Within HSE06 ΔSCF on r2SCAN+rVV10 geometries, a surface C atom (bonded to 3 H, and to C of the adsorbate; 1.2 Å above the adsorbate-free surface's top heavy atom) beside reacted benzaldehyde (turned into C8H9O (with CH3 from the slab, on Si)) on amorphous SiO2 with 2.1 OSiMe3 and 2.1 OH per nm² (coverage 0.69 per nm²) (remark: its lab check passed, but had no case like this; one small patch, and a learned potential made the glass; the surface is metastable, as it has a lower form; other products may be lower) is found to have a core-level C 1s binding energy (from the vacuum level of the adsorbate-free surface, calibrated to one measured line) of 289.78 eV. A C atom (in C7H19N2Sn; bonded to 3 H and C; one of 2 alike) of the adsorbed product of the step O-H* + Sn(iPr)(NMe2)3 → O-Sn(iPr)(NMe2)2* + HNMe2 on hydroxylated wurtzite ZnO(0001), with 5.6 bridging OH per nm² (coverage 0.92 per nm²) was studied in HSE06 ΔSCF on r2SCAN+rVV10 geometries (remark: its lab check passed, but had no case like this; the slab has an unscreened polarization field; the slab's own field lowers the top's lines by roughly 0.2 eV against the substrate's; the product may have lower forms), where its core-level C 1s binding energy (from the vacuum level of the adsorbate-free surface, calibrated to one measured line) equals 288.94 eV. Within PBEsol ΔSCF on r2SCAN+rVV10 geometries, a C atom (in C8H19N2OW; bonded to 3 H and C; one of 6 alike) of the adsorbed product of the step O-W(NtBu)2(NMe2)* + H2O → O-W(NtBu)2(OH)* + HNMe2 (earlier: W(NtBu)2(NMe2)2 binds at O-H and loses NMe2 as HNMe2) on hydroxylated (1̄11) surface of monoclinic HfO₂ with 2.3 terminal and 2.3 bridging OH groups per nm² (θ = 0.76 nm⁻²) (remark: its lab check passed, but had no case like this; the product may have lower forms) is found to have a core-level C 1s binding energy (from the vacuum level of the adsorbate-free surface, calibrated to one measured line) of 289.77 eV. A C atom (in C2H5Ga; bonded to 3 H and C) of the adsorbed product of the step O-H* + O-GaEt2* → (O)2GaEt* + C2H6 (earlier: GaEt3 binds at O-H and loses Et as C2H6) on hydroxylated β-Ga₂O₃(010) (5.8 terminal OH/nm², 5.8 bridging OH/nm²) (θ = 0.73 nm⁻²) was studied in HSE06 ΔSCF on r2SCAN+rVV10 geometries (remark: its lab check passed, but had no case like this; the product may have lower forms), where its core-level C 1s binding energy (from the vacuum level of the adsorbate-free surface, calibrated to one measured line) equals 289.40 eV. A C atom (in a molecule with no bond to the surface; bonded to 4 C) of intact adsorbed dicobalt hexacarbonyl tert-butylacetylene on hydroxylated α-Al₂O₃(0001) termination with 15.3 μ-OH/nm² (θ = 0.73 nm⁻²) was studied in PBEsol ΔSCF on r2SCAN+rVV10 geometries (remark: its lab check passed, but had no case like this), where its core-level C 1s binding energy (from the vacuum level of the adsorbate-free surface, calibrated to one measured line) equals 290.40 eV. A C atom (bonded to 3 H and C; one of 3 alike) of intact adsorbed dicobalt hexacarbonyl tert-butylacetylene on clean Ir(111) (θ = 0.63 nm⁻²) was studied in r2SCAN ΔSCF on r2SCAN+rVV10 geometries (remark: its lab check passed, but had no case like this; partly dissociated, with a bond stretched by over 18%; at best metastable, as a reacted form is lower), where its core-level C 1s binding energy (from the Fermi level, calibrated to one measured line) equals 283.43 eV. Within PBEsol ΔSCF on r2SCAN+rVV10 geometries, a C atom (in C4H12NSi; bonded to 3 H and C; one of 2 alike) of the adsorbed product of the step SiH2(NEt2)2 → SiH2(NEt2)* + NEt2* on bare (100) face of TiN (θ = 0.86 nm⁻²) (remark: its lab check passed, but had no case like this; the program warned about the relaxation's electronic state; the product may have lower forms; the hole is probably overscreened in this small cell) is found to have a core-level C 1s binding energy (from the Fermi level, calibrated to one measured line) of 286.05 eV. Within r2SCAN ΔSCF on r2SCAN+rVV10 geometries, a C atom (in a molecule with no bond to the surface; bonded to 3 H and C; one of 2 alike) of intact adsorbed AlMe2(OiPr) on H/Ru(0001) (1 ML, fcc hollow) (θ = 0.99 nm⁻²) (remark: its lab check passed, but had no case like this; at best metastable, as a reacted form is lower) is found to have a core-level C 1s binding energy (from the Fermi level, calibrated to one measured line) of 283.94 eV. Within r2SCAN ΔSCF on r2SCAN+rVV10 geometries, a C atom (bonded to H and 2 C, and to 2 Co of the surface; one of 2 alike) of intact adsorbed (benzene)(1,3-cyclohexadiene)ruthenium on clean Co(0001) (θ = 1.19 nm⁻²) (remark: its lab check passed, but had no case like this; partly dissociated, with a bond stretched by over 18%) is found to have a core-level C 1s binding energy (from the Fermi level, calibrated to one measured line) of 284.00 eV. Within HSE06 ΔSCF on r2SCAN+rVV10 geometries, a C atom (in C5H7O2; bonded to H and 2 C) of reacted acetylacetone (enol) (split into C5H7O2 (on Zr) and H (on O)) on OH-terminated m-ZrO₂(001) (7.5 bridging OH nm⁻²) (θ = 0.93 nm⁻²) (remark: its lab check passed, but had no case like this; other products may be lower) is found to have a core-level C 1s binding energy (from the vacuum level of the adsorbate-free surface, calibrated to one measured line) of 288.98 eV. Within HSE06 ΔSCF on r2SCAN+rVV10 geometries, a C atom (in a molecule with no bond to the surface; bonded to 3 H and C; one of 2 alike) of intact adsorbed iPrOH on amorphous Si₃N₄ (NH₂: 4.3 nm⁻², NH: 4.3 nm⁻²) (θ = 0.86 nm⁻²) (remark: its lab check passed, but had no case like this; one small patch, and a learned potential made the glass; the surface is metastable, as it has a lower form) is found to have a core-level C 1s binding energy (from the vacuum level of the adsorbate-free surface, calibrated to one measured line) of 289.20 eV. A C atom (bonded to 2 H, C and I) of intact adsorbed EtI on clean W(110) (θ = 0.88 nm⁻²) was studied in RPBE ΔSCF on r2SCAN+rVV10 geometries (remark: its lab check passed, but had no case like this; at best metastable, as a reacted form is lower), where its core-level C 1s binding energy (from the Fermi level, calibrated to one measured line) equals 283.97 eV. A C atom (bonded to H, 2 C and Hf; one of 5 alike) of intact adsorbed HfCp(NMe2)3 on clean Al(111) (θ = 0.91 nm⁻²) was studied in RPBE ΔSCF on r2SCAN+rVV10 geometries (remark: its lab check passed, but had no case like this; the hole is probably overscreened in this small cell; a charge-transfer final state, so the main line may lie higher), where its core-level C 1s binding energy (from the Fermi level, calibrated to one measured line) equals 285.65 eV. Within PBEsol ΔSCF on r2SCAN+rVV10 geometries, a C atom (in CH3Al; bonded to 3 H and Al) of the adsorbed product of the step O-H* + O-AlMe2* → (O)2AlMe* + CH4 (earlier: AlMe3 monomer binds at O-H and loses Me as CH4) on (0001)-oriented hexagonal La₂O₃ with a hydroxylated surface carrying 10.0 OH sites per nm² (θ = 0.83 nm⁻²) (remark: its lab check passed, but had no case like this; one of several forms of this termination; the surface is metastable, as it has a lower form; the product may have lower forms; a little less sure, as it converged slowly) is found to have a core-level C 1s binding energy (from the vacuum level of the adsorbate-free surface, calibrated to one measured line) of 287.35 eV. A C atom (bonded to 3 H and C; one of 2 alike) of intact adsorbed HNEt2 on clean Mo(110) (θ = 0.89 nm⁻²) was studied in PBEsol ΔSCF on r2SCAN+rVV10 geometries (remark: its lab check passed, but had no case like this), where its core-level C 1s binding energy (from the Fermi level, calibrated to one measured line) equals 284.94 eV. Within r2SCAN ΔSCF on r2SCAN+rVV10 geometries, a C atom (in C4H13HfN2O; bonded to 3 H and N; one of 4 alike) of the adsorbed product of the step O-Hf(NMe2)3* + H2O → O-Hf(NMe2)2(OH)* + HNMe2 (earlier: Hf(NMe2)4 binds at O-H and loses NMe2 as HNMe2) on amorphous InGaZnO4 with 6.9 OH per nm² (coverage 0.86 per nm²) (remark: its lab check passed, but had no case like this; one small patch, and a learned potential made the glass; the surface is metastable, as it has a lower form; the product may have lower forms) is found to have a core-level C 1s binding energy (from the vacuum level of the adsorbate-free surface, calibrated to one measured line) of 290.57 eV. A C atom (in C5H4; bonded to H and 2 C, and to Cu of the surface; one of 4 alike) of the adsorbed product of the step C5H5* → C5H4* + H* (earlier: Cp is adsorbed alone) on clean Cu(111) (θ = 1.14 nm⁻²) was studied in r2SCAN ΔSCF on r2SCAN+rVV10 geometries (remark: its lab check passed, but had no case like this; the product may have lower forms), where its core-level C 1s binding energy (from the Fermi level, calibrated to one measured line) equals 283.58 eV. Within PBEsol ΔSCF on r2SCAN+rVV10 geometries, a C atom (bonded to 2 H, C and Al; one of 2 alike) of intact adsorbed AlEt3 on bare anatase TiO2(101) (coverage 0.86 per nm²) (remark: its lab check passed, but had no case like this; at best metastable, as a reacted form is lower) is found to have a core-level C 1s binding energy (from the vacuum level of the adsorbate-free surface, calibrated to one measured line) of 288.25 eV. A C atom (bonded to H, N and C; one of 2 alike) of intact adsorbed pyridine on C-type (bixbyite) In₂O₃(111) without adsorbates (θ = 0.56 nm⁻²) was studied in HSE06 ΔSCF on r2SCAN+rVV10 geometries (remark: less sure, as electrons probably drifted into a level that the hole pulls down), where its core-level C 1s binding energy (from the vacuum level of the adsorbate-free surface, calibrated to one measured line) equals 291.53 eV. A C atom (bonded to H, 2 C and Pt) of intact adsorbed Pt(MeCp)Me3 on structurally distorted (100)-oriented cubic TaN with a bare surface (θ = 0.65 nm⁻²) was studied in RPBE ΔSCF on r2SCAN+rVV10 geometries (remark: its lab check passed, but had no case like this; the thin slab distorts; the surface is metastable, as it has a lower form; partly dissociated, with a bond stretched by over 18%; the slab is probably too thin, so it may be 0.4 eV off), where its core-level C 1s binding energy (from the Fermi level, calibrated to one measured line) equals 284.87 eV. A C atom (in C2H2F3O2; bonded to 3 F and C) of reacted CF3COOH (turned into C2H2F3O2 (with H from the slab, on Si)) on fully H-covered Si(111) (one terminal H per top Si) (θ = 0.87 nm⁻²) was studied in r2SCAN ΔSCF on r2SCAN+rVV10 geometries (remark: other products may be lower), where its core-level C 1s binding energy (from the vacuum level of the adsorbate-free surface, calibrated to one measured line) equals 297.03 eV. Within RPBE ΔSCF on r2SCAN+rVV10 geometries, a C atom (bonded to 2 H and C, and to Ru of the surface) of intact adsorbed (2,4-dimethylpentadienyl)(ethylcyclopentadienyl)ruthenium on bare (110) face of RuAl (θ = 1.00 nm⁻²) (remark: its lab check passed, but had no case like this; partly dissociated, with a bond stretched by over 18%) is found to have a core-level C 1s binding energy (from the Fermi level, calibrated to one measured line) of 283.90 eV. Within HSE06 ΔSCF on r2SCAN+rVV10 geometries, a C atom (in C8H25HfN4; bonded to 3 H and N; C-N 1.46 Å; one of 2 alike) of reacted Hf(NMe2)4 (turned into C8H25HfN4 (with H from the slab, on O)) on Si0.5Ge0.5(100), with OH on each dimer's Si and H on its Ge, on alternate sides of the row (coverage 0.82 per nm²) (remark: its lab check passed, but had no case like this; one random arrangement of the alloy; other products may be lower) is found to have a core-level C 1s binding energy (from the vacuum level of the adsorbate-free surface, calibrated to one measured line) of 289.61 eV. Within PBEsol ΔSCF on r2SCAN+rVV10 geometries, a C atom (in C3H9Si; bonded to 3 H and Si; one of 3 alike) of reacted SiMe3Cl (split into C3H9Si (on F) and Cl (on Al)) on AlN(0001), with three F for every four top Al atoms (coverage 1.00 per nm²) (remark: its lab check passed, but had no case like this; the slab has an unscreened polarization field; the slab's own field lowers the top's lines by roughly 0.55 eV against the substrate's; other products may be lower) is found to have a core-level C 1s binding energy (from the vacuum level of the adsorbate-free surface, calibrated to one measured line) of 289.42 eV.